First-principles data

Crystal, Space group, Method, Remark, Formation energy [eV atom⁻¹]
Sr2Rh3AgSb4, P-4m2, SevenNet-0 (machine-learned potential), -, -0.66
La3Li3Bi2Sb2, I-4, MACE-MPA-0 (machine-learned potential), -, -0.80
Mg4La4N4SO3, Cm, vdW-DF2, doubtful: it includes the strain energy of another functional's geometry, -1.96
Ru6RhAl7, P4/mmm, DFT (r2SCAN), -, -0.79